DFT results

AM05 run on CuNiV2O7 (space group Cc) (remark: doubtful: it includes the strain energy of another functional's geometry) finished: energy of mixing ΔE_mix (reference states: Cu2V2O7 and Ni2V2O7, both in space group C2/c) = 3.886 meV per atom